First-principles data

r2SCAN+rVV10 on rescaled r2SCAN geometries run on Re (P6_3/mmc, hexagonal), N interstitial (N_{i}), NH3 and H2 partial pressures of 1 bar each, compound formation neglected (remark: the same calculation in r2SCAN missed its lab check on heats of solution) finished: common logarithm of the equilibrium N-to-host atom ratio in solid solution at 100 °C = -8.8, common logarithm of the equilibrium N-to-host atom ratio in solid solution at 400 °C = -4.4, common logarithm of the equilibrium N-to-host atom ratio in solid solution at 800 °C = -2.2
r2SCAN+rVV10 on rescaled r2SCAN geometries run on VSi2 (P6222), interstitial N, under 1 bar each of NH3 and H2, if no compound forms (remark: not checked against measurements) finished: common logarithm of the equilibrium N-to-host atom ratio in solid solution at 100 °C = -30.7, common logarithm of the equilibrium N-to-host atom ratio in solid solution at 400 °C = -16.6, common logarithm of the equilibrium N-to-host atom ratio in solid solution at 800 °C = -9.9
PBEsol on rescaled r2SCAN geometries run on Au (Fm-3m), N trapped at a vacancy, vacancies in equilibrium, under 1 bar each of NH3 and H2, if no compound forms (remark: not checked against measurements) finished: common logarithm of the equilibrium N-to-host atom ratio in solid solution at 100 °C = -63.9, common logarithm of the equilibrium N-to-host atom ratio in solid solution at 400 °C = -34.3, common logarithm of the equilibrium N-to-host atom ratio in solid solution at 800 °C = -20.4
r2SCAN+rVV10 on rescaled r2SCAN geometries run on PtAl2 (Fm-3m, cubic), N interstitial (N_{i}), in equilibrium with N2 at 1 bar, compound phases excluded (remark: not checked against measurements; the lowest interstitial has a host atom off its site, which may take a high barrier to reach; in the undisturbed crystal it would dissolve less, bind to vacancies much more strongly and perhaps move faster) finished: common logarithm of the equilibrium N-to-host atom ratio in solid solution at 100 °C = -6.0, common logarithm of the equilibrium N-to-host atom ratio in solid solution at 400 °C = -4.9, common logarithm of the equilibrium N-to-host atom ratio in solid solution at 800 °C = -4.3
r2SCAN+rVV10 on rescaled r2SCAN geometries run on Ni3Al (Pm-3m, cubic), N interstitial (N_{i}), NH3 and H2 partial pressures of 1 bar each, compound formation neglected (remark: not checked against measurements; run without spin, though r2SCAN would give the crystal moments; beyond the dilute limit, so only a formal value) finished: common logarithm of the equilibrium N-to-host atom ratio in solid solution at 400 °C = -1.8, common logarithm of the equilibrium N-to-host atom ratio in solid solution at 800 °C = -0.8
PBEsol on rescaled r2SCAN geometries run on Mo2C (Pbcn, orthorhombic), N interstitial (N_{i}), N kicks out one C and occupies its site, NH3 and H2 partial pressures of 1 bar each, neglecting compound formation (remark: not checked against measurements; the lowest interstitial has a host atom off its site, which may take a high barrier to reach; in the undisturbed crystal it would dissolve less, bind to vacancies more strongly and perhaps move faster) finished: common logarithm of the equilibrium N-to-host atom ratio in solid solution at 100 °C = -15.7, common logarithm of the equilibrium N-to-host atom ratio in solid solution at 400 °C = -8.2, common logarithm of the equilibrium N-to-host atom ratio in solid solution at 800 °C = -4.5